DFT results

## reaction Rh(EtCp)(chd)* → Rh(cyclo[C(CHCH3)CHCHCHCH])(chd)* + H* on Rh(111) precovered with 7.6 CO per nm², 1.57 nm² cell, chd: 1,3-cyclohexadiene
RPBE//rev-vdW-DF2 results
remark: the reactant is unbound in this method, so this means little
Ea from the adsorbed reactant: 0.68 eV

## CHCH(CH)O* dissociation into CHCHO* and CH* on Ir(100)
r2SCAN+rVV10//rev-vdW-DF2 results
remark: the same calculation in rev-vdW-DF2 missed its lab check
Ea from the adsorbed reactant: 0.55 eV

## MoOCl₃* → MoOCl₂* + Cl* on Mo(110) already carrying 10.7 × 10¹⁴ H adatoms/cm², 1.12 nm² surface supercell
RPBE//rev-vdW-DF2 results
remark: it may split as it lands; the barrier may be too low, as DFT didn't follow the whole path
Ea from the adsorbed reactant: 0.11 eV

## reaction Al(CH3)2Cl* → Al(CH3)Cl* + CH3* on Al-terminated θ-CuAl2(001) precovered with 2.2 Me-amd per nm², 1.83 nm² cell, Me-amd: N,N'-dimethylacetamidinate
RPBE//rev-vdW-DF2 results
remark: the layer rearranges into a lower form than its reference; the layer has a lower arrangement that the search missed; the barrier may be too high, as the path starts above the reactants' lowest state; counts from the reactant's rearranged layer; the top may be too high, as its layer is in a higher form than the reactant's
Ea from the adsorbed reactant: 1.28 eV

## HCOOH* → COOH* + H* on Ru(0001) already carrying 11.8 × 10¹⁴ F adatoms/cm², 1.02 nm² surface supercell
rev-vdW-DF2 results
remark: this method missed its lab check on clean surfaces' barriers
Ea from the adsorbed reactant: 1.55 eV
transition-state energy relative to the separately adsorbed products: 0.55 eV
ΔETS relative to the clean surface (gas-phase reference for both): 0.82 eV

## reaction tmm* → CH2C(CH)CH2* + H* on Al-terminated Ni2Al3(10-11), tmm: trimethylenemethane
r2SCAN+rVV10//rev-vdW-DF2 results
remark: the same calculation in rev-vdW-DF2 missed its lab check
Ea from the adsorbed reactant: 2.02 eV

## reaction SiH₂I₂* → SiH₂I* + I* on Si-terminated CoSi₂(111) precovered with 6.3 I per nm², 1.12 nm² surface supercell
r2SCAN+rVV10//rev-vdW-DF2 results
remark: the same calculation in rev-vdW-DF2 missed its lab check on clean surfaces' barriers; the layer has a lower arrangement that the search missed; a lower path may have been missed
Ea from the adsorbed reactant: 1.21 eV
apparent activation barrier, referenced to the gas-phase reactant: 0.55 eV